First-principles data

Q: What does PBE give for Pt4GeSi3 (P21/m, No. 11) (pressurized to 10 GPa)?
A: The volume per atom is 14.4 Å^3/atom.

Task: estimate the TPSS result for Hf2Zr3S10 (I4/mmm, No. 139).
Answer: average DOS within approximately ±0.4 eV of the Fermi level 0.191 states/eV per atom